Calculated properties

formula & space group & method & average bond length from Cd to its 5 closest atoms [Å] & average bond length from Zn to its 5 closest atoms [Å] \\
\hline
monoclinic Sn$_3$CdZnO$_8$ & No. 8 & r²SCAN & 2.268 & 2.126 \\